First-principles data

[HSE06@PBE] SrO (strontium monoxide) [P6_3/mmc, hexagonal], initial structure: P63/mmc: theoretical band-gap energy = 4.2 eV [experiment: SrO (Fm-3m): band gap = 5.7 eV]